Calculated properties

- Zn4CuHf [P6/mmm], on the lattice of HfPdZn4: r²SCAN resistivity times mean free path, ρλ (along c) 8.034 10⁻¹⁶ Ω m²
- InAu2Si3 [P-4m2]: r²SCAN resistivity times mean free path, ρλ (along c) 13.48 10⁻¹⁶ Ω m²
- PdMoHf4 [P4/mmm], on the lattice of Ti4MoPd: r²SCAN resistivity times mean free path, ρλ (along c) 12.58 10⁻¹⁶ Ω m²
- ordered Ca0.5Sr1.5Zn [P4mm]: r²SCAN resistivity times mean free path, ρλ (along c) 23.23 10⁻¹⁶ Ω m²
- In3CuY [I4mm]: r²SCAN resistivity times mean free path, ρλ (along c) 56.36 10⁻¹⁶ Ω m²
- AgNiBa2As2 [P-6m2]: GGA-PBEsol (remark: doubtful: two programs disagree under PBEsol) resistivity times mean free path, ρλ (along c) 703.8 10⁻¹⁶ Ω m²
- ZrHfGe2As2 [P4mm]: GGA-PBEsol resistivity times mean free path, ρλ (along c) 49.45 10⁻¹⁶ Ω m², Poisson's ratio (Hill average) 0.245, longitudinal speed of sound in a polycrystal 5.114 km/s, transverse speed of sound in a polycrystal 2.971 km/s, elastic Debye temperature 373.1 K
- hexagonal TaB2: BEEF-vdW resistivity times mean free path, ρλ (along c) 5.600 10⁻¹⁶ Ω m²
- AlPdYSi2 [I-4m2]: r²SCAN resistivity times mean free path, ρλ (along c) 18.93 10⁻¹⁶ Ω m²
- ZrSb2 [P4/nmm]: r²SCAN resistivity times mean free path, ρλ (along c) 60.23 10⁻¹⁶ Ω m²
- Ga2ZnPtBa [I-4m2]: r²SCAN resistivity times mean free path, ρλ (along c) 22.89 10⁻¹⁶ Ω m²
- AlTaGe [P4/nmm], on the lattice of MgTaGe: r²SCAN resistivity times mean free path, ρλ (along c) 24.07 10⁻¹⁶ Ω m²
- Cu2CaAs2 [P-3m1]: r²SCAN resistivity times mean free path, ρλ (along c) 33.64 10⁻¹⁶ Ω m²
- Au2Cu2SnSb [R3m]: r²SCAN resistivity times mean free path, ρλ (along c) 20.04 10⁻¹⁶ Ω m²
- PtRu5 [P-62m]: r²SCAN resistivity times mean free path, ρλ (along c) 5.816 10⁻¹⁶ Ω m²
- BaSrGa2Ge2 [P4mm]: GGA-PBEsol resistivity times mean free path, ρλ (along c) 101.8 10⁻¹⁶ Ω m²
- Ni2PtPdGe2 [P4mm]: r²SCAN resistivity times mean free path, ρλ (along c) 35.29 10⁻¹⁶ Ω m²
- Au2BaGe2 [I4/mmm]: GGA-PBEsol resistivity times mean free path, ρλ (along c) 13.32 10⁻¹⁶ Ω m²
- HfSc2N3 [P-3m1]: r²SCAN (remark: doubtful: two programs disagree under PBEsol) resistivity times mean free path, ρλ (along c) 20.04 10⁻¹⁶ Ω m²
- SnAgCu [P4/nmm]: r²SCAN resistivity times mean free path, ρλ (along c) 11.75 10⁻¹⁶ Ω m²
- NbW2Ta2 [I4mm]: r²SCAN resistivity times mean free path, ρλ (along c) 8.871 10⁻¹⁶ Ω m²
- AuCuSr4 [P4/mmm]: GGA-PBEsol (remark: doubtful) resistivity times mean free path, ρλ (along c) 17.05 10⁻¹⁶ Ω m²
- LaScNi2Ga2 [P-3m1]: r²SCAN resistivity times mean free path, ρλ (along c) 16.64 10⁻¹⁶ Ω m²
- Pd2TaP2 [P-3m1], on the lattice of ZrPd2P2: GGA-PBEsol resistivity times mean free path, ρλ (along c) 10.81 10⁻¹⁶ Ω m²